Compound  Symmetry  Functional  Remark  Lowest zone-centre optic mode frequency (negative when imaginary) [cm⁻¹]
AlIr₄Nb₂Ti  R3̄m  PET-OMat-S (machine-learned potential)  -  24.11
AlCo₄GeMn₂  R3̄m  GGA-PBEsol  -  153.7
F₅GaMg  C2/c  MACE-MPA-0 (machine-learned potential)  -  -69.23
Br₄Cs₂I₂Ti  Immm  GGA-PBEsol  -  23.74
Ni₄Re  I4/m  SevenNet-0 (machine-learned potential)  -  140.9
RbMgSb  P4/nmm  PBEsol+D3(BJ)  -  62.59
C₁₂H₁₀Br₂CdN₂O₄  P1̄  MACE-MPA-0+D3(BJ) (machine-learned potential)  doubtful: it relaxed to a cell whose proportions differ from the given one's by over 8%  21.82
Au₅Pd₂W  Fmmm  MACE-MPA-0 (machine-learned potential)  -  40.91